DFT results

## amorphous InGaO_x (In/Ga = 1/2), 48 Ga atoms, defect-free, melt-quenched sample 8
r²SCAN results
remark: not checked against measurements; a learned potential made the glass
σ of the initial-state Ga 1s CLS over atoms: 0.27 eV
most negative initial-state Ga 1s XPS chemical shift from the mean binding energy: -0.59 eV
highest initial-state Ga 1s binding energy minus the mean for the same atoms: 0.47 eV

## amorphous GaZnO_x (Ga/Zn = 2/1), 48 Ga atoms, defect-free, melt-quenched sample 3
r²SCAN results
remark: not checked against measurements; a learned potential made the glass
σ of the initial-state Ga 1s CLS over atoms: 0.26 eV
most negative initial-state Ga 1s XPS chemical shift from the mean binding energy: -0.61 eV
highest initial-state Ga 1s binding energy minus the mean for the same atoms: 0.62 eV